{"compound": "AlFeO4Sr", "space_group": "I-4", "method": "r2SCAN+U", "hole eff. mass (ab plane) [m0]": 22, "hole eff. mass (c direction) [m0]": 20}
{"compound": "Fe2O18Se6Zn3", "space_group": "P21/c", "method": "r2SCAN+U", "effective hole mass along a direction tilted 18° from the normal to the a–b plane [m0]": 2.9, "effective mass of holes at 18° to the a-axis [m0]": 7.2, "effective mass of holes in the b direction [m0]": 9.1}
{"compound": "AsCoO6Sr", "space_group": "P312", "method": "r2SCAN+U", "hole eff. mass (ab plane) [m0]": 2.8, "hole eff. mass (c direction) [m0]": 3.7}
{"compound": "ClCoO3Sr2", "space_group": "P21/m", "method": "r2SCAN+U", "effective mass of holes in the b direction [m0]": 0.87, "mh* (∥ a) [m0]": 2.6}
{"compound": "cesium hexachlorotungstate(V)", "space_group": "R-3", "method": "r2SCAN+U+rVV10", "hole eff. mass (ab plane) [m0]": 39, "hole eff. mass (c direction) [m0]": 47}
{"compound": "H3Li2N2Na", "space_group": "Pm", "method": "r²SCAN", "effective mass of holes in the b direction [m0]": 0.80, "mh* (∥ a) [m0]": 4.8}
{"compound": "Cl2F4PbRb2", "space_group": "I4/mmm", "method": "r2SCAN+rVV10", "hole eff. mass (ab plane) [m0]": 30, "hole eff. mass (c direction) [m0]": 8.6}
{"compound": "ammonium beryllium phosphate", "space_group": "Pna21", "method": "r²SCAN", "mh* (∥ a) [m0]": 2.3, "effective mass of holes in the b direction [m0]": 3.6, "hole eff. mass (c direction) [m0]": 17}